Calculated properties

* HfCl4/(CH3)2NNH2 thermal ALD of HfN (HfCl4 dosed first) on Hf/N-terminated HfN(100), doses: 10 Pa for 2 s then 100 Pa for 10 s, with 5 s purges: a mean-field microkinetic model on RPBE//rev-vdW-DF2 (worse than guessing on published processes) (remark: this model missed its lab check; the model lacks some of a nitride's states, so a lack of growth may be false; no growth of HfN; that may be false, as this functional puts deposition too far uphill) net Hf loading per cycle at T = 100 °C 0.00 atoms/nm², net N loading per cycle at T = 100 °C 0.00 atoms/nm², net Hf loading per cycle at T = 200 °C 0.00 atoms/nm², net N loading per cycle at T = 200 °C 0.00 atoms/nm², net Hf loading per cycle at T = 300 °C 0.00 atoms/nm², net N loading per cycle at T = 300 °C 0.00 atoms/nm²